Task: estimate the N12 result for a slab model of the (100) surface of Fe2Co3Ni2 (about 8 Å thick (on the ordered crystal's own axes)).
Answer: total magnetic moment per atom 1.62 μB per atom

Task: estimate the HSE06 hybrid DFT result for the (11-20) surface of PbAl2ZrO6 (space group P-3m1) (6.9 Å film).
Answer: CBM depth below vacuum 2.43 eV

Task: estimate the r2SCAN meta-GGA result for S-site P (next to 4 Zn) in ordered Mg0.4Zn0.6S0.8Se0.2 (space group I-4m2) (1 in 12).
Answer: substitutional energy 2.69 eV

Task: estimate the r2SCAN meta-GGA result for Rh-site Mn in V3RhAu (space group I4mm) (1 in 5) (remark: doubtful).
Answer: DOS within ~0.4 eV of E_F 0.835 states/eV per atom, spin polarisation of the electronic states near the Fermi level -4.12 %, total magnetic moment per cell 4.545 Bohr magnetons and largest local spin magnetic moment μ_spin 3.863 Bohr magnetons

Task: estimate the HSEsol result for a (100)-oriented V2O3 surface (space group C2/m) (19.9 Å film) (remark: doubtful: it includes the strain energy of another functional's geometry).
Answer: surface energy σ 1.74 J/m2

Task: estimate the DFT (PBEsol) result for a (010)-oriented Pb3CdSnTe5 surface (space group Cm) (6.7 Å film).
Answer: ionisation energy 4.59 eV

Q: What does N12-SX give for a (110)-oriented NaO surface (space group Cmce) (6.4 Å film)?
A: The calculated direct gap E_g,dir is 3.131 eV.

Task: estimate the WC result for Ga substituting for Hg in Mg2CdHgTe4 (space group P3m1) (1 in 4) (remark: doubtful: the moment doesn't fit the electron count, so bands are partly filled on this k-mesh).
Answer: total magnetic moment per cell 0.556 Bohr magnetons and largest local spin magnetic moment μ_spin 0.120 Bohr magnetons

Task: estimate the HSE06 hybrid DFT result for Cu-site Li in CuFeCoGe2 (space group Pmma) (25% Li).
Answer: DOS within ~0.4 eV of E_F 0.282 states/eV per atom

Q: What does BEEF-vdW give for Mn2Pt10AsP (space group I4/mmm) (remark: doubtful: it includes the strain energy of another functional's geometry)?
A: The energy of mixing ΔE_mix (reference states: MnPt5P and MnPt5As, both in space group P4/mmm) is 6.467 meV per atom.

Task: estimate the r²SCAN+SOC result for a neutral P-on-Cu antisite defect (site 2 of 2) in ordered ZrCuGe0.5Si0.5P (space group P-4m2) (32-atom cell, from the pure elements).
Answer: energy of formation 3.23 eV

Task: estimate the r2SCAN meta-GGA result for Zr2TiPtSi4 (space group Pm).
Answer: lattice parameter a 5.246 Å, b-axis length 3.807 Å and lattice constant c 6.498 Å

Q: What does HSE06 hybrid DFT give for a (001)-oriented Cs5HBr4 surface (space group I4/mmm) (17.6 Å film)?
A: The calculated bandgap energy is 3.55 eV.

Task: estimate the r²SCAN+rVV10 result for the (010) surface of CrZrTaC3 (space group Imm2) (4.5 Å film).
Answer: workfunction 3.52 eV

Task: estimate the r2SCAN meta-GGA result for S-site Sb (next to 1 Hf and 2 Ti) in HfTi2SnS8 (space group C2/m) (1 in 32).
Answer: lattice parameter a 12.58 Å, b-axis length 7.096 Å, lattice constant c 7.547 Å, mean distance between the dopant and its 3 nearest neighbours 2.447 Å and relative variation of the volume per atom 6.190 %

Q: What does r2SCAN meta-GGA give for a (010)-oriented TiAs2-type HfSb2 surface (18.7 Å film)?
A: The surface energy σ is 0.86 J/m2.